Computed values

C on O's site next to Zr on Hf's site in HfO2 (Pca21) (charge +1, spin 1/2, on the O site with 4 Hf at a mean 2.18 Å, about C1 symmetry, nucleus: Hf with 6 O at 2.02 to 2.35 Å and 1 C at 2.52 Å, 2.52 Å from the atom with the most spin) was studied in DD-PBE0 on HSE06 geometries (remark: the electron may be partly the host's own), where its spin-up minus spin-down electron count in the atom's Voronoi cell equals 0.038 electrons. The etch step (*NH)SiF(CH3)2 + HF(g) + NH3(g) → *NH2 + NH3(g) + SiF2(CH3)2(g) (HF breaking the last Si-N back bond, with NH3 as the proton's relay) on (101)-oriented α-cristobalite SiO2 with 4.9 single surface silanol groups per square nanometer (A_cell = 1.63 nm²) was studied in r2SCAN+rVV10, where its highest occupied level of the slab relative to the vacuum level before reaction equals -7.14 eV, its lowest unoccupied orbital energy of the initial slab on the absolute vacuum scale equals -1.13 eV, its highest occupied energy level of the slab relative to vacuum after the reaction step and removal of any gaseous product equals -7.46 eV and its position of the slab's lowest empty electronic level after the step and loss of any gaseous product (vacuum level set to zero) equals -1.41 eV.